DFT results

AuSiP (space group R3m, no. 160)
functional: r2SCAN meta-GGA
B/G ratio: 2.04
longitudinal sound velocity: 4.55 km/s
S-wave velocity V_S: 2.48 km/s
mean acoustic wave velocity: 2.76 km/s
Debye temperature T_D: 302 K
lower limit of lattice thermal conductivity: 0.71 W m-1 K-1

Sr-Zn-In compound SrZnIn2 (space group Cmcm, no. 63)
functional: r2SCAN meta-GGA
wavelength of the dip in reflectivity: 410 nm
reflectance at the dip: 53 %

RbInUBr6 (rubidium indium uranium bromide) (space group P-31c, no. 163)
functional: r2SCAN+U
U spin moment magnitude (with SOC): 1.86 μ_B
net spin magnetisation including spin-orbit coupling: 1.90 μB per formula unit

Ti-Ir-Pt-In compound Ti3IrPtIn3 (space group P-6, no. 174)
functional: r2SCAN meta-GGA
net magnetization: 0.004 T
spin polarization ratio at the Fermi level: -3 %

Ta-In compound Ta5In (space group Cmmm, no. 65)
functional: r2SCAN meta-GGA
computed E_gap: 0.00 eV

vacancy-ordered double perovskite Cs2PdBr6 (space group Fm-3m)
functional: r2SCAN+rVV10
mean Bader charge on cesium atoms: 0.84 e
mean Bader charge on palladium atoms: 0.72 e
mean Bader charge on bromine atoms: -0.40 e

La-Cu-Ag-Sn compound LaCuAgSn2 (space group I-4m2, no. 119)
functional: r2SCAN meta-GGA
reflectivity (450 nm): 51 %
reflectivity (550 nm): 51 %
reflectivity (633 nm): 51 %
reflectivity (650 nm): 50 %

nickel monosilicide (space group Pmmn, no. 59)
functional: r2SCAN meta-GGA
reflectivity (450 nm): 47 %
reflectivity (550 nm): 50 %
reflectivity (633 nm): 54 %
reflectivity (650 nm): 54 %